Computed values

At the PBEsol level, rhombohedral Hf1 Mo2 Ti2 [R-3m] shows a D(E) averaged from about 0.2 eV below to about 0.2 eV above E_F of 1.225 states/eV per atom, a G_VRH of 59.82 GPa, an E_VRH of 159.5 GPa, an elastic stiffness coefficient c11 of 242.0 GPa, an elastic stiffness coefficient c12 of 139.1 GPa and an elastic stiffness coefficient c13 of 102.6 GPa.

According to r2SCAN, rhombohedral Cu2 In1 [R3m] (remark: doubtful) has a D(E) averaged from about 0.2 eV below to about 0.2 eV above E_F of 0.329 states/eV per atom and a mean Fermi speed of 9.024 10⁵ m/s.

At the HSE06 level, rhombohedral C1 Ga1 Nb2 [R-3m] shows a D(E) averaged from about 0.2 eV below to about 0.2 eV above E_F of 0.342 states/eV per atom and a mean Fermi speed of 6.042 10⁵ m/s.

At the r²SCAN+rVV10 level, cubic Cu1 In4 Ni3 [Im-3m] shows a D(E) averaged from about 0.2 eV below to about 0.2 eV above E_F of 0.340 states/eV per atom.